Computed values

Q: What does r²SCAN+rVV10 give for the band of the symmetric Ir-O stretch of OH bonded to two Ir (one mode per cell) at the reacting site before the step OH* → O* + H* (earlier: OH is adsorbed alone) on bare iridium (111) substrate (supercell cross-section 1.0 nm²) (remark: such values missed their lab check in r2SCAN+rVV10)?
A: The wave number (harmonic) is 439 cm^-1 and the harmonic frequency ω of the deuterated analog (D for H) is 429 cm^-1.

Q: What does PBEsol on HSE06 geometries give for an Os dopant on an Al site (Os_Al) in α-aluminum oxide (R-3c) (charge +3, spin 1, about C1 symmetry, nucleus: Al with 6 O at 1.79 to 2.10 Å, 2.92 Å from the atom with the most spin)?
A: The ²⁷Al quadrupolar coupling constant is -4.10 MHz and the Voronoi spin population of the atom is 0.006 electrons.

Q: What does r2SCAN give for an O atom (bonded to 3 In and 1 Zn; 3.49 Å from the defect) at an O vacancy holding two H (charge 0; as two H on metals; the missing O was bonded to 3 In and 1 Ga; nearest metals In at 2.1 Å, Ga at 2.2 Å, In at 2.4 Å, In at 2.4 Å and Ga at 3.7 Å) in amorphous In-Ga-Zn oxide (In:Ga:Zn = 3:2:1) (remark: not checked against measurements; a learned potential made the glass; with the core hole its sign may differ)?
A: The initial-state O 1s core-level binding energy shift relative to the O average in the defect-free film is -0.44 eV and the initial-state O 1s core-level binding energy shift relative to the same atom in the defect-free structure is 0.02 eV.

Q: What does HSE06 on r²SCAN geometries give for the recoil ejection of Hf from the surface of monoclinic-phase HfO2(-111) without adsorbates (1.31 nm² cell at 0 K, Hf with 6 Hf-O bonds to the surface lying 0.91 Å below the highest atom, kick at 25° from the outward normal and a random open azimuth) (remark: not checked against measurements)?
A: The energy to remove a neutral Hf atom to infinity without relaxation is 24.69 eV.

Q: What does optB88-vdW//rev-vdW-DF2 give for decomposition of adsorbed CHCHCHCCH to adsorbed CHCCH and adsorbed C2H2 on Co/Si-terminated CoSi2(110) (remark: the same calculation in rev-vdW-DF2 missed its lab check)?
A: The forward activation barrier from the adsorbed reactant is 1.75 eV.

Task: estimate the HSE06 result for bismuth ad-atom on a free-standing InSe sheet one layer thick (remark: lacks dispersion, which matters here; such sites, shapes and spins missed their lab check).
Answer: distance from the Bi atom to its nearest Se (charge 0) 3.92 Å

Task: estimate the HSE06 result for a regular Si-O bond near the interface of monoclinic HfO2(001) on amorphous SiO2 (0.6 Å into the amorphous SiO2 from interface 1, total charge 0, reaction: Si-O + HCl → Si-Cl + H-O) (remark: one path at one site in one model; the bonds that change differ from those named; an end point may not be fully relaxed; not checked against measurements).
Answer: forward barrier height 2.18 eV, reverse barrier 0.82 eV and reaction energy (negative = exothermic) 1.36 eV

Q: What does DD-r²SCAN give for an Au dopant on a Zn site (Au_Zn) in zinc blende ZnS (spin-polarized, total moment 2 μB at charge state +1 and 1 μB at charge state 0)?
A: The ΔQ (+1/0) is 2.61 amu^½ Å and the maximum atomic displacement between charge states +1 and 0 is 0.13 Å.

Q: What does HSE06 on r²SCAN geometries give for an In atom (bonded to 6 O; 2.78 Å from the defect) at interstitial H (charge -1; as a hydroxyl; nearest metals Ga at 2.3 Å, Zn at 2.4 Å, Zn at 2.7 Å, In at 2.8 Å and Ga at 2.8 Å) in amorphous InGaZnO_x (In/Ga/Zn molar ratio 1/3/2) (remark: such values missed their lab check, which had only other elements; a learned potential made the glass; metals trap two of the electrons, and in HSE06 such forms are almost never as stable as charge +1; includes a lasting rearrangement of the glass)?
A: The ¹¹⁵In NQCC (C_Q) is 224 MHz.

Task: estimate the PBEsol result for the band of the O-C stretch of CH3 bonded to O (the 2nd highest in wavenumber of 3 such; one mode per cell) at the reacting site before the step O-Hf(OMe)3* + H2O → O-Hf(OH)(OMe)2* + MeOH (earlier: Hf(OMe)4 monomer binds at O-H and loses OMe as MeOH) on hydroxylated (101) face of α-cristobalite SiO2 with 4.9 OH nm⁻² present as single silanols (supercell cross-section 1.6 nm²) (remark: not checked against measurements).
Answer: IIR per cell (E ⊥ surface) 7.5 km/mol

Task: estimate the r2SCAN result for a Zn atom (neighbours O at 1.93, 1.95 and 1.98 Å; H at 1.67 Å; nearest metal Zn at 2.55 Å; 1.67 Å from the defect) at an O vacancy holding one H (charge +1; as H on metal; the missing O was bonded to 5 Zn; nearest metals Zn at 2.1 Å, Zn at 2.1 Å, Zn at 2.4 Å, Zn at 2.4 Å and Zn at 2.8 Å) in amorphous gallium-zinc oxide (1:5 Ga:Zn) (remark: not checked against measurements; a learned potential made the glass; without the cell's charged background, about 0.2 eV higher per unit of positive charge; with the core hole its sign may differ).
Answer: initial-state Zn 1s core-level binding energy shift relative to the Zn average in the defect-free film 0.91 eV and initial-state Zn 1s core-level binding energy shift relative to the same atom in the defect-free structure 0.51 eV

Q: What does r²SCAN+rVV10 give for a gain peak (mostly the twist of NH2 bonded to two Si) in the infrared difference spectrum (after less before, reacting groups only, field normal to the surface, 20 cm-1 line width) of the step N-MoF5* + NH3 → N-MoF4(NH2)* + HF (earlier: MoF6 binds at N-H and loses F as HF; one surface proton had also moved) on β-Si3N4(0001) with 6.0 NH2 and 6.0 NH per nm² (1.5 nm² cell) (remark: not checked against measurements; the product may have lower forms)?
A: The IR intensity gain per cell, expressed as a single line of equal peak height is 30 km/mol.

Q: What does r2SCAN give for an O atom (bonded to 3 In and 1 Ga; 2.91 Å from the defect) at an O vacancy holding one H (charge +1; as H on metal; the missing O was bonded to 3 In and 1 Ga; nearest metals Ga at 1.8 Å, In at 2.2 Å, In at 2.3 Å, In at 2.8 Å and Ga at 3.4 Å) in amorphous indium-gallium oxide (3:1 In:Ga) (remark: not checked against measurements; a learned potential made the glass; without the cell's charged background, about 0.2 eV higher per unit of positive charge; with the core hole its sign may differ)?
A: The initial-state O 1s core-level binding energy shift relative to the O average in the defect-free film is 0.21 eV and the initial-state O 1s core-level binding energy shift relative to the same atom in the defect-free structure is 0.16 eV.

Task: estimate the PBEsol result for migration of the complex of substitutional Mn and a vacancy on Ru sites along the Σ3 (111) symmetric tilt grain boundary about [1-10] in CsCl-structured RuAl (remark: not checked against measurements).
Answer: migration energy along [1-10] 2.59 eV, migration energy along [11-2] 2.59 eV, migration barrier along the easiest direction, referenced to bulk 0.17 eV and migration barrier in the easiest direction minus the bulk's, plus the segregation energy -0.71 eV

Task: estimate the PBE0-D3(BJ)/SMD//B3LYP-D4 result for the aqueous cleavage of the Si-C bond of Si(OH)2-CH2 in the ring Si(OH)2CH2(SiH2CH2) (a cluster model of SiC or SiCO) by acid hydrolysis with H3O⁺ (3 further explicit waters, etchant at 1 mol/L, an alternative to the lowest path found, dissociative path) (remark: this method missed its lab check; rough, as a constrained structure stands in for a saddle; probably too high, as the hydronium must stay beside the bond).
Answer: effective activation Gibbs energy at 25 °C (maximum rise above the lowest preceding minimum, reactants included) 106.3 kJ/mol

Q: What does DD-PBE0 on HSE06 geometries give for an Al–F defect pair (Al_Zr–F_O) in ordered Hf0.5Zr0.5O2 (Pc) (polar orthorhombic phase, Hf and Zr in alternate (001) planes, charge +1, spin 1/2, on the O site with 2 Hf and 1 Zr at a mean 2.11 Å, about C1 symmetry, nucleus: Zr with 7 O at 2.08 to 2.26 Å, 3.6 Å from the atom with the most spin) (remark: a lower, rearranged state exists; the isotropic part lacks core polarization)?
A: The anisotropic component (A∥ − A_iso)/2 of the ⁹¹Zr hyperfine tensor is -0.32 MHz.